Simulation summary

C3Ge3HfSi5 [P3m1]; PET-OMat-S (machine-learned potential); energy of formation: 0.14 eV per atom
MoN3Nb2 [P-3m1]; r²SCAN; volume: 10.5 Å³ per atom
InLaO3 [P3m1]; SevenNet-l3i5 (machine-learned potential); energy of formation: -2.37 eV per atom
Bi2Sb2Se3Te3 [R3m], under uniaxial strain of +2% in the [1-100] direction; PBE+D3(BJ); lattice constant a: 4.265 Å; lattice constant c: 57.78 Å; density: 7.101 g/cm³; mean distance to the nearest neighbour: 2.985 Å; shortest distance from Sb to its first shell of neighbours: 2.983 Å; longest distance from Sb to its first shell of neighbours: 3.035 Å
ZnAl2S4 [Fd-3m]; WC; energy of formation: -1.09 eV per atom
GeSSe, 2D form; HSE; computed smallest direct gap: 1.014 eV
Mo2VZr [P2/m]; GGA-PBEsol; density: 8.689 g/cm³; mean distance to the nearest neighbour: 2.661 Å; lattice constant a: 2.829 Å; lattice constant b: 4.316 Å; lattice constant c: 5.289 Å; β of the conventional cell: 98.67 °
PtSe2, sheet; GGA-PBEsol; lowest optical phonon at the zone centre (negative if imaginary): 167.4 cm⁻¹